Calculations on the reaction O-H* + Si(nPr)(OMe)3 → O-Si(nPr)(OMe)2* + MeOH (first ligand exchange) on α-cristobalite SiO$_{2}$(101) with single silanols (one OH per surface Si) at 4.9 per nm² (1.63 nm² surface cell) with HSE06-D3(BJ)//r2SCAN+rVV10 (remark: r2SCAN+rVV10 missed its lab check on barriers; a higher saddle may lie on the way) yield an E$_{a}$ (relative to the adsorbed state) of 1.09 eV, a transition-state energy relative to the separated reactants of -0.03 eV and a reverse barrier height with respect to the products in their adsorbed state of 1.27 eV.
Calculations on the reaction CH3* + H* → CH4(g) (recombinative desorption) at an atom of a step's edge and the lower terrace's nearest (Si-CH3 and C-H) on H-precovered 4H-SiC(000-1) surface with bilayer steps, bare only where the reaction needs open sites (2.62 nm² surface cell) with HSE06-D3(BJ)//r2SCAN+rVV10 with a ωB97M-V cluster correction (remark: r2SCAN+rVV10 missed its lab check on barriers; a state with two lone dangling bonds may have a lower, spin-polarized form) yield a reaction barrier of 3.45 eV, a reverse barrier height with respect to the products in their adsorbed state of 0.20 eV and an overall barrier height, largest energy difference between any state and a later, higher one, counting desorption of 3.45 eV.
Calculations on the etch step *MoBr2 + *Br → MoBr3(g) (the Mo is an adatom, and takes Br from the terrace) on Mo(110) bearing 3.6 terrace Br per nm² (1.12 nm² surface cell) with RPBE//r2SCAN+rVV10 (remark: not checked against measurements; a higher saddle may lie on the way; a lower path may exist; other bonds change too) yield an activation energy E$_{a}$ of 0.95 eV and an energy barrier of the back reaction from the adsorbed products of 0.34 eV.
Calculations on the etch step (*N)3Si(NH2) + HF(g) + H2O(g) → (*N)3SiF + H2O(g) + NH3(g) (HF replacing NH2, with H2O as the proton's relay) on non-crystalline Si$_{3}$N$_{4}$ with surface concentrations [NH$_{2}$] = 4.3 nm⁻² and [NH] = 4.3 nm⁻² (initial coordination shell of the reacting Si: 4 N at 1.72, 1.75, 1.77 and 1.77 Å, scissile bond 1.72 Å, supercell area 1.16 nm²) with RPBE//r2SCAN+rVV10 (remark: r2SCAN+rVV10 missed its lab check on barriers; a barrierless path may exist; a higher saddle may lie on the way; its edge-sharing tetrahedra may be unusually reactive; one patch of a glass that a learned potential made; one site of one small amorphous model; the saddle covers only a later part of the step; the surface is metastable, as it has a lower form) yield a forward barrier from the adsorbed state of 0.97 eV, a transition-state energy relative to the separated reactants of 0.23 eV and an overall activation barrier including desorption (largest uphill energy difference from any state to a later one) of 0.97 eV.
With HSE06-D3(BJ)//r2SCAN+rVV10, we obtain for the reaction N-AlEt2* + N2H4 → N-AlEt(NHNH2)* + C2H6 (co-reactant's ligand exchange; following N-H* + AlEt3 → N-AlEt2* + C2H6; the grafted Al is bonded to one N and one NH2 of the surface) on AlN (10-10) surface, NH$_{2}$:Al = 1:1 and H:N = 1:1 in the top layer, NH$_{2}$ on Al and H on N (0.93 nm² surface cell) (remark: r2SCAN+rVV10 missed its lab check on barriers) an E$_{a}$ (relative to the adsorbed state) of 1.49 eV, a transition-state energy relative to the separated reactants of 0.96 eV and a reverse barrier height with respect to the products in their adsorbed state of 2.03 eV.
With r2SCAN+rVV10, we obtain for the reaction O-H* + Mo(PhEt)2 → O-Mo(PhEt)(PhEt·H)* (Mo(PhEt)2 = bis(ethylbenzene)molybdenum) on monoclinic ZrO$_{2}$(-111), hydroxylated (4.5 bridging OH per nm²) (1.33 nm² supercell) (remark: this method missed its lab check on barriers; a lower path may exist) an activation energy E$_{a}$ referenced to the adsorbed state of 1.44 eV and a transition-state energy relative to the separated reactants of 0.25 eV.
Calculations on the reaction O-H* + Mo(PhEt)2 → O-Mo(PhEt)(PhEt·H)* (Mo(PhEt)2 = bis(ethylbenzene)molybdenum) on a-Al$_{2}$O$_{3}$ with a surface OH coverage of 7.2 per nm² (2.22 nm² supercell) with optB88-vdW//r2SCAN+rVV10 (remark: r2SCAN+rVV10 missed its lab check on barriers; a lower path may exist; one patch of a glass that a learned potential made; other bonds change too; the slab has a lower form) yield an activation energy E$_{a}$ referenced to the adsorbed state of 1.35 eV and a transition-state energy relative to the separated reactants of 0.03 eV.
With r2SCAN+rVV10, we obtain for the reaction BCl3(g) + H* → BCl2* + HCl(g) (exchange with a surface group; the two bonds swap partners) at a surface Si atom on H/Si(001)-(2×1) (2.36 nm² surface cell) (remark: not checked against measurements) an E$_{a}$ (relative to the adsorbed state) of 1.45 eV, a transition-state energy relative to the separated reactants of 1.19 eV, a reverse barrier height with respect to the products in their adsorbed state of 0.79 eV and an overall barrier height, largest energy difference between any state and a later, higher one, counting desorption of 1.45 eV.